Computed values

## Li2CdSnS4 (Pmn2_1)
DFT-PBEsol results
softest optical mode frequency at q = 0 (negative if unstable): 41.53 cm^-1
average high-frequency dielectric constant: 5.149
polarization-averaged long-wavelength refractive index: 2.269